DFT results

We ran one-shot HSE06 on r2SCAN+rVV10 orbitals and geometries on an isolated slab with 8 metal-atom layers built from bulk P21/c HfO2 in the (-101) orientation (3 H2O adsorbed on each surface per 35 Å² cell) (remark: not checked against measurements; sensitive to the arrangement of H; the k-mesh can miss a band edge) and found that its ionization energy (IE) on the side with the higher vacuum energy is 7.15 eV, its ionisation energy on the lower-vacuum-level side is 7.08 eV, its electron affinity referenced to the higher of the slab's two vacuum levels is 1.27 eV, its electron affinity (EA) on the lower-vacuum-level side is 1.20 eV and its computed VBM–CBM gap (counting any surface states) is 5.9 eV. When an isolated slab with 8 metal-atom layers built from bulk P21/c ZrO2 in the (-101) orientation (1 HF adsorbed on each surface per 35 Å² cell) is calculated with r2SCAN+rVV10 (remark: the same calculation in HSE06 missed its lab check; sensitive to the arrangement of H; the k-mesh can miss a band edge), the depth of the bulk valence band maximum below the average of the two surface vacuum levels is 7.62 eV.